First-principles data

Q: What does LDA (VWN) give for La3Ru2NiSn3 in P-62m?
A: The DOS within ~0.2 eV of E_F is 0.662 states/eV per atom.

Q: What does TASK give for Mo7Ni in Im-3m (lattice fixed to that of Ta7Ni)?
A: The DOS within ~0.2 eV of E_F is 0.959 states/eV per atom, the spin polarization P close to the Fermi level is -7.33 % and the maximum local spin moment is 0.479 μ_B.

Q: What does GGA-PBEsol give for ordered Mg0.2Zn0.8S0.2Se0.8 in I-4m2?
A: The computed VBM–CBM gap is 1.56 eV.

Q: What does evGW0@r2SCAN give for TiNBr in R-3m (+1.5% biaxial strain in (0001), no Poisson relaxation)?
A: The computed direct gap E_g,dir is 2.673 eV.

Task: estimate the r²SCAN result for K2InBiI6 in R3.
Answer: lowest zone-centre optic mode frequency (negative when imaginary) 28.65 cm⁻¹, mean high-frequency relative permittivity 5.248 and n_∞ (orientational average) 2.291

Task: estimate the r2SCAN+D4 result for CH7N7O4 in Pc (under biaxial strain of -2% in the (001) plane) (remark: doubtful).
Answer: m_e* 6.05 m₀

Q: What does r²SCAN give for anti-CdI2-type Ti2O in P-3m1 (under uniaxial strain of -0.5% in the [0001] direction)?
A: The average volume per atom is 12.1 Å^3/atom.

Q: What does OFR2 give for NpSi3 in P4/mmm?
A: The DOS within ~0.4 eV of E_F is 0.999 states/eV per atom and the maximum local spin moment is 2.552 μ_B.

Task: estimate the r²SCAN result for Ru6Ag6CuNi3 in Fmm2.
Answer: DOS within ~0.4 eV of E_F 0.971 states/eV per atom

Q: What does LDA give for SO2 in Aea2 (at 3 GPa)?
A: The computed direct gap E_g,dir is 2.475 eV.

Task: estimate the r²SCAN result for YScNb3C4 in Cm.
Answer: shortest Sc–neighbor distance in the first coordination shell 2.245 Å and distance from scandium to the furthest atom in its first coordination sphere 2.454 Å

Task: estimate the r²SCAN result for CaIn2S4 in I422.
Answer: lattice parameter a 7.310 Å, lattice parameter c 6.455 Å, calculated density 3.832 g cm⁻³ and nearest-neighbor distance averaged over all atoms 2.573 Å
When CaIn2S4 (spinel, Fd-3m) is measured, the density is 4.1 g/cm³.

Task: estimate the LDA result for Rb3ScF6 in Fm-3m.
Answer: ΔE_f -3.45 eV per atom

Q: What does MACE-MPA-0 (machine-learned potential) give for ordered Ba0.5Ca1.5Rh3Cu in R3m (under uniaxial strain of -2.4% in the [0001] direction)?
A: The average volume per atom is 18.4 Å^3/atom.

Q: What does r²SCAN give for Sr2Si3 in Cmcm (+2.4% biaxial strain in the (001) plane)?
A: The DOS within ~0.2 eV of E_F is 0.429 states/eV per atom, the E_strain is 8.790 meV per atom and the mean in-plane stress (negative in compression) is 2.361 GPa.

Task: estimate the LDA result for Co5Fe3 in Cmmm.
Answer: ΔE_f 0.05 eV per atom

Q: What does PET-OMat-S (machine-learned potential) give for CuInSeS in C2 (P1 order with 50% unlike pairs)?
A: The transverse sound velocity v_t of the polycrystalline aggregate is 1.978 km/s and the Debye temperature (elastic) is 230.4 K.

Task: estimate the r2SCAN+D3(BJ) result for SiH4 in I-43m.
Answer: elastic tensor component C11 3.59 GPa, elastic tensor component C12 4.08 GPa and elastic tensor component C44 5.37 GPa

Q: What does r²SCAN give for NbW3Mo in Fmm2 (under 2 GPa)?
A: The average volume per atom is 16.1 Å^3/atom.

Q: What does PBEsol+SOC give for MnCo2Tl3 in P4/mmm?
A: The net magnetic moment μ is 0.79 μ_B/atom.

Q: What does HSE06 give for ordered In0.75Ga0.25TaO4 in C2?
A: The average volume per atom is 11.7 Å^3/atom.

Q: What does r²SCAN give for Pb3O4 in P42/mbc?
A: The lattice parameter a is 8.903 Å, the lattice parameter c is 6.645 Å, the calculated density is 8.646 g cm⁻³, the nearest-neighbor distance averaged over all atoms is 2.194 Å, the shortest Pb–neighbor distance in the first coordination shell is 2.156 Å and the distance from lead to the furthest atom in its first coordination sphere is 2.337 Å.
Experimentally, it has a = 8.815, c = 6.563 Å (tetragonal) and a density of 9100 kg/m³ (minium).

Task: estimate the PET-OMAD-S (machine-learned potential) result for ZrPdGe in P-6m2.
Answer: bulk modulus B 145 GPa

Q: What does MACE-MPA-0 (machine-learned potential) give for Ti2Rh2Co2ZnAl in Pmmm?
A: The average volume per atom is 13.3 Å^3/atom.

Q: What does HSE06 give for La2NP in P4/nmm (under 2 GPa)?
A: The computed VBM–CBM gap is 0.38 eV.

Task: estimate the HSE06 result for ordered Ba0.75Ca0.25Te0.5Se0.5 in Ima2.
Answer: average volume per atom 37.2 Å^3/atom

Q: What does r2SCAN+D3(BJ) give for HfTi2SnS8 in P3m1?
A: The average volume per atom is 21.2 Å^3/atom.

Task: estimate the GGA-PBEsol result for Hf3Ti3CN2 in P31m.
Answer: average volume per atom 14.0 Å^3/atom

Q: What does PET-OMat-S (machine-learned potential) give for FeCo3 in P-6m2?
A: The ΔE_f is 0.04 eV per atom.

Task: estimate the TASK result for PbS2O8 in C2/m.
Answer: absorption edge at α = 10 μm⁻¹ 2.262 eV, 589 nm reflectivity 18.78 %, refractive index at 589 nm 2.514, extinction coefficient at 589 nm 0.180, refractive index at 193 nm 1.383 and extinction coefficient at 193 nm 0.560

Task: estimate the LDA result for Ca3MgZn2N2P2 in Pm.
Answer: computed direct gap E_g,dir 0.865 eV

Task: estimate the HSE06 result for YPt3B2 in P6/mmm.
Answer: ΔE_f -0.69 eV per atom